First-principles data

PBEsol gives Zr6PtSb2 in P-62m an average DOS within approximately ±0.4 eV of the Fermi level of 0.730 states/eV per atom.